* Th2Pt2In(2 0 1) surface in P4/mbm, #127: r2SCAN (remark: on (201), nearest to Pt and Th) CH4 dissociated-state energy with the fragments next to each other (r2SCAN meta-GGA) 0.44 eV
* La3RuIr2In3(10-10) surface in P-62m, #189: r2SCAN (remark: on (10−10), nearest to Ir and La) CH4 dissociated-state energy with the fragments next to each other (r2SCAN meta-GGA) -0.20 eV
* Zn12ScZrTi4O7N11(0 1 0) surface in Pc, #7: r2SCAN (remark: on (010), C next to Sc, H to O) CH4 dissociated-state energy with the fragments next to each other (r2SCAN meta-GGA) 0.28 eV
* Ba4Zn5As4O3 in Pmna, (310) surface: r2SCAN (remark: on (310), C next to Ba, H to O) CH4 dissociated-state energy with the fragments next to each other (r2SCAN meta-GGA) 0.09 eV